At the r²SCAN, with HSE06's ε∞ level, CaMo2O4 in I-4m2 shows a highest vibration at Γ, with the longitudinal shift of 679 cm⁻¹.

At the r²SCAN, with HSE06's ε∞ level, orthorhombic perovskite calcium manganite shows a highest vibration at Γ, with the longitudinal shift of 795 cm⁻¹.

At the r²SCAN, with HSE06's ε∞ level, Nd2NiCoO6 in P2_1/c shows a highest vibration at Γ, with the longitudinal shift of 645 cm⁻¹.

At the r²SCAN+U, with HSE06's ε∞ level, BaCu3O4 in Cmmm shows a highest vibration at Γ, with the longitudinal shift of 662 cm⁻¹.

According to r²SCAN, with HSE06's ε∞, NdFeO3 (neodymium orthoferrite) in Pnma has a highest vibration at Γ, with the longitudinal shift of 662 cm⁻¹.

At the r²SCAN, with HSE06's ε∞ level, Dy3CrO6 in R-3 shows a highest vibration at Γ, with the longitudinal shift of 657 cm⁻¹.

According to r²SCAN, with HSE06's ε∞, GdTaO4 in I41/a has a highest vibration at Γ, with the longitudinal shift of 819 cm⁻¹.

At the r²SCAN+U, with HSE06's ε∞ level, NiAsO3 in P-31m shows a highest vibration at Γ, with the longitudinal shift of 861 cm⁻¹.